PET-OMat-S (machine-learned potential) predicts that Al2PBi in R3m (on the lattice of Al2PSb) has a shear modulus (Hill average) of 25.69 GPa, a Young's modulus (Hill average) of 68.02 GPa, an elastic constant C11 of 101.2 GPa, an elastic constant C12 of 45.58 GPa, an elastic constant C13 of 42.22 GPa and an elastic constant C33 of 116.8 GPa. GFN1-xTB (tight binding) gives Ge5Sn3 in P3m1, trigonal a volume of 27.3 Å³ per atom. GGA-PBE predicts that InAlO3 in R3, rhombohedral has a calculated band gap of 2.46 eV. SevenNet-l3i5 (machine-learned potential) predicts that Cr6AlSi in Pm-3, cubic has an energy of formation of -0.30 eV per atom. r2SCAN meta-GGA predicts that Zn3Al2SnO8 in Cm, monoclinic has an energy of formation of -2.25 eV per atom. GGA-PBE predicts that PtNi3Zn4 in R3, rhombohedral has an energy of formation of -0.21 eV per atom. GGA-PBE predicts that Y2O2Se in I4/mmm has a calculated smallest direct gap of 2.532 eV. GGA-PBE predicts that NbSi4C5 in I-4m2, tetragonal (uniaxial strain ε = -0.5% along [001]) has a volume of 11.2 Å³ per atom. PBE0@PBE predicts that a sheet of BiSbSe3 has a calculated band gap of 1.72 eV. HSE06@PBE predicts that W2SSe3 in P-3m1, trigonal (at p = 1 GPa) has a calculated band gap of 1.00 eV. PET-OMAD-S (machine-learned potential) gives ZrN in P63/mmc, hexagonal (+1.6% biaxial (0001) strain at constant perpendicular cell length) a lowest optical phonon at the zone centre (negative if imaginary) of 162.7 cm⁻¹. RPBE gives MgO2 in P42/mnm, tetragonal a density of states within about 0.2 eV of the Fermi level of 1.742 states/eV per atom and an energy relative to the Pa-3 structure of 800.6 meV/atom.